Simulation summary

According to HSE06, Ba3SrTa2O9 in P-3m1 (+1% biaxial strain in the (0001) plane) has a calculated band gap of 4.8 eV.